Simulation summary

formula, symmetry, functional, mean atomic volume [Å^3/atom]
ordered Hg0.5Zn0.5Te, "I-42d, no. 122", r²SCAN0, 31.3